DFT results

- gaseous GaMe2(OMe), name: methoxodimethylgallium: PBE0-D3(BJ)//ωB97X-D3(BJ) (remark: not checked against measurements; the ion is at best metastable) adiabatic electron affinity 0.03 eV, anion VDE 0.94 eV